HISS run on gallium vacancy in the vicinity of the interface between a pseudomorphic In0.5Ga0.5As layer and InP(001), 2.3 Å into the In0.5Ga0.5As from interface 1, at a site bonded to 4 As, Fermi level at the VBM of In0.5Ga0.5As, against α-Ga (remark: one site in one model; the defect moves or rebonds away from this site; a hybrid's energy for a metal is a doubtful reference; not checked against measurements) finished: defect formation energy in charge state +3 = 3.05 eV, defect formation energy in charge state +2 = 3.44 eV
HSE06-D3(BJ)//r2SCAN+rVV10 run on clean α-quartz SiO2(0001) terminated with Si–O–Si bridges, reaction NH3 → NH2* + H* (dissociative adsorption), 1.44 nm² cell (remark: not checked against measurements) finished: energy change on reactant adsorption (adsorbed minus separated) = -0.18 eV, reaction energy from the separated reactants to the product, at the best site found = -0.24 eV
r2SCAN+rVV10 with HSE06 band edges run on ordered AlSb0.5As0.5 [P-4m2, no. 115], Pb on the Al site, an ordered alloy (remark: this method missed its lab check) finished: highest stable charge state = 1 e, lowest value of q among the stable charge states = 0.00 e
hybrid DFT (HSE06) run on YAl3N4 [Cm, no. 8], vanadium on the Al site, an ordered alloy, on the 2a site with 4 N neighbours at a mean 1.95 Å finished: d_min(V–N), q = -1 = 2.02 angstrom, vanadium displacement from the lattice site in the -1 charge state = 0.10 angstrom
ωB97M-V/C-PCM//B3LYP-D4 with no outer waters run on the aqueous equilibrium [Fe(H2O)6]³⁺ + C7H6N2 ⇌ [Fe(C7H6N2)(H2O)5]³⁺ + H2O, ligand, in any protonation state: benzimidazole (remark: the same calculation in ωB97M-V/SMD missed its lab check) finished: common logarithm of the equilibrium binding constant at 25 °C = 7.2
DFT-LDA run on a 6-layer stack of BN in Ab Ca Ab Bc Ca Ab stacking, sites lettered from the bottom, anions in capitals (remark: not checked against measurements) finished: lattice constant (fixed at the monolayer value) = 2.489 angstrom, electrostatic potential step Δφ across the slab (vacuum above minus below) = 443.1 mV, vertical electric polarisation P_2D (upwards taken as positive) = 3.923 pC/m
ωB97M-V/C-PCM//B3LYP-D4 run on the aqueous oxidation of the Si-Ge bond of SiH2(GeH3)-GeH3 (a cluster model of SiGe) by H2O2, 4 further explicit waters, etchant at 1 mol/L, one-step oxidation (remark: this method missed its lab check; the change with temperature is unreliable; ωB97M-V's barriers for Ge and SiGe are far above those from measured etch rates) finished: base-10 logarithm of the per-bond Eyring rate in s⁻¹ at 80 °C and an etchant concentration of 1 mol L⁻¹ = -9.6
rev-vdW-DF2 run on bare Ru(0001), band of the C-C stretch of CH bonded to two C and Ru (mixed with the C-C stretch of CH bonded to two C; the lower in wavenumber of 2 such; one mode per cell) at the reacting site before the step C5H5* + H* → CpH (earlier: CpH dissociates at a bond to H), 1.0 nm² cell finished: avg. bond length (stretching bonds) = 1.465 angstrom
RPBE//rev-vdW-DF2 run on reaction IrCp(CO)2* → IrCp(CO)* + CO* on Ir(100) (remark: an adsorbate's ring lies on the surface, and has nearly left its metal; it probably has a faster way to split; no saddle, as the path falls straight to the products) finished: energy of the highest point on the proposed path relative to the adsorbed reactant = 0.11 eV
r2SCAN on HSE06 geometries run on diamond cubic Si [Fd-3m], In on Si's site next to Te on Si's site, charge 0, spin 1/2, about C3v symmetry, nucleus: Si with 4 Si at 2.36 Å, 4.27 Å from the atom with the most spin, mean of 3 alike (remark: the cell is far too small for this state; rough, as it's sensitive to the k-mesh; the isotropic part lacks core polarization) finished: isotropic HFCC of ²⁹Si = -14.0 MHz, silicon-29 dipolar hyperfine coupling constant (A∥ − A_iso)/2 = 0.10 MHz
PBEsol ΔSCF on r2SCAN+rVV10 geometries run on fluorinated wurtzite ZnO(10-10), with 11.9 F per nm², surface Zn atom (bonded to 2 O and 2 F, and to O of the adsorbate; 2.6 Å below the adsorbate-free surface's top heavy atom) beside reacted hexafluoroacetylacetone (enol) (split into C5HF6O2 (on Zn) and H (on O)), coverage 0.75 per nm² (remark: its lab check passed, but had no case like this; the surface is metastable, as it has a lower form; its calibration, in a metal, may not carry over; other products may be lower) finished: Zn 2p3/2 binding energy (referenced to the vacuum level of the adsorbate-free surface, calibrated to one measured line) = 1028.35 eV
HSE06 ΔSCF on r2SCAN+rVV10 geometries run on pristine β-Si3N4(0001), C atom (bonded to H and 2 C, and to Si of the surface; one of 2 alike) of intact adsorbed pyridine, coverage 0.67 per nm² (remark: not checked against measurements; the surface is metastable, as it has a lower form) finished: core-level C 1s binding-energy shift (relative to C bonded to H and 2 C in gaseous pyridine, the lower in binding energy of 2 such) = -1.11 eV
r2SCAN+rVV10 run on perovskite CaTiO3 with 2 substitutional Gd_Ca and 1 V_Ca in 8 formula units, lowest arrangement found, stress-free, space group Pm (remark: not checked against measurements) finished: effective coordination number of Ca = 7.6, maximum calcium offset with respect to its site in the ideal structure = 0.32 angstrom, average Ti bond length = 1.944 angstrom, shortest nearest-neighbour bond length at Ti sites = 1.816 angstrom, effective coordination number of Ti = 5.8, maximum titanium offset with respect to its site in the ideal structure = 0.15 angstrom
DD-PBE0 on HSE06 geometries run on tetragonal strontium titanate [I4/mcm, no. 140], vanadium on the Ti site, charge 0, spin 1/2, about C1 symmetry, nucleus: Ti with 6 O at 1.87 to 2.05 Å, 3.87 Å from the atom with the most spin, mean of 2 alike (remark: hardly checked against measurements for such a metal; some of the distortion may be the host's own) finished: ⁴⁷Ti isotropic hyperfine coupling constant = 1.19 MHz, axial component of the ⁴⁷Ti hyperfine tensor, (A∥ − a_iso)/2 = 0.16 MHz
r2SCAN+rVV10//rev-vdW-DF2 run on adsorbed HCHO on ε-TaN(10-11) (N termination) (remark: the same calculation in rev-vdW-DF2 missed its lab check) finished: binding energy to the surface (negative if bound) = -3.55 eV, E_f [CH4(g)/H2O(g)/H2(g) reference] = -0.94 eV
r2SCAN+rVV10 run on (2,4-dimethylpentadienyl)(ethylcyclopentadienyl)ruthenium adsorbed on bare RuO2(110), coverage 0.85 per nm², intact (remark: partly dissociated, with a bond stretched by over 18%; the slab's magnetism is unchecked; the slab's magnetism is probably much exaggerated) finished: adsorption-induced deformation energy of the surface = 0.71 eV, ΔE_def of the adsorbate = 3.71 eV, interaction term of the adsorption energy, with adsorbate and surface in their deformed geometries = -6.91 eV, E_c^nl contribution to E_ads = -1.04 eV
HSE06 on r2SCAN+rVV10 geometries run on vertical stack of monolayer ZrSe2 (top) and polar monolayer CuBiP2Se6 (bottom), √3×√3 on 1×1 cells, rotated by 30°, the polar layer strained to fit, the polar layer's dipole towards ZrSe2, which lies on its side with the Cu (remark: not checked against measurements) finished: VBM energy difference ΔE_VBM (ZrSe2 minus polar layer) = -0.101 eV, E_VBM(ZrSe2) − E_vac(below the polar layer) = -6.409 eV, CBO (ZrSe2 CBM minus polar-layer CBM) = -1.094 eV, conduction band edge E_c of ZrSe2 with respect to the vacuum level beneath the polar layer = -5.217 eV
HSE06 (partly with r2SCAN force constants) + T-matrix and Boltzmann transport run on magnesium oxide, interstitial Na, charge +1, no free-carrier scattering, 1e20 defects/cm³ (remark: the same calculation in r2SCAN missed its lab check on dopants that give free carriers; the defect's scattering is probably a little low; may not be converged in the phonon mesh) finished: phonon thermal conductivity k_ph at 300 K for a Casimir length of 20 nm = 14.6 W m⁻¹ K⁻¹, phonon thermal conductivity k_ph at 300 K for a Casimir length of 100 nm = 21.4 W m⁻¹ K⁻¹, phonon thermal conductivity k_ph at 300 K for a Casimir length of 1000 nm = 27.4 W m⁻¹ K⁻¹
PBEsol ΔSCF on r2SCAN+rVV10 geometries run on fully NH-covered TiN(111), with NH on the N sites that continue the bulk lattice, B atom (bonded to 3 F, and to N of the surface) of intact adsorbed BF3, coverage 1.08 per nm² (remark: not checked against measurements; an idealized termination) finished: shift in B 1s core ionisation energy (binding energy plus adsorbate-free surface work function) relative to boron attached to 3 F in BF3 gas = -7.02 eV
HSE06 on r2SCAN geometries run on am-In2O3, H atom (of a hydroxyl; nearest O at 0.985 and 1.78 Å; its O has In at 2.22 Å (which has 6 O), In at 2.25 Å (6 O), In at 2.27 Å (6 O)) at interstitial H (charge +1; as a hydroxyl; nearest metals In at 2.4 Å, In at 2.7 Å, In at 2.8 Å, In at 2.9 Å and In at 3.7 Å) (remark: such values missed their lab check, which had only other elements; a learned potential made the glass) finished: ²H quadrupole coupling C_Q (eQV_zz/h) = 0.238 MHz, asymmetry η_Q of the quadrupole coupling tensor = 0.02
HISS run on sapphire (alumina), Y on the Al site neighboring an O vacancy, net spin 0 μB at charge +2 and 1 μB at charge +1, in a metastable form at charge +2 finished: generalised configuration coordinate offset ΔQ between the +2 and +1 charge states = 1.66 amu^½ Å, largest single-atom relaxation between charge states +2 and +1 = 0.19 angstrom
rev-vdW-DF2 run on CH4 on Al/Ir-terminated IrAl(110) with 7.8 preadsorbed CH3 per nm², 1.02 nm² cell finished: C-H bond length of the adsorbed species = 1.10 angstrom
DFT (PBEsol) run on single Cl adatom on the Mo(211) surface (remark: the same calculation in r2SCAN+rVV10 missed its lab check on barriers) finished: lowest hopping diffusion barrier = 0.516 eV, ΔE_hop, second easiest direction = 0.630 eV
RPBE ΔSCF on r2SCAN+rVV10 geometries run on pristine tantalum (110) substrate, Si atom (in C3H9Si; bonded to 3 C, and to 3 Ta of the surface) of reacted SiHMe3 (split into C3H9Si (on Ta) and H (on Ta)), coverage 0.81 per nm² (remark: its lab check passed, but had no case like this; other products may be lower) finished: Si 2p3/2 core-level binding energy (CLBE, Fermi-level reference, aligned to one measured peak) = 99.85 eV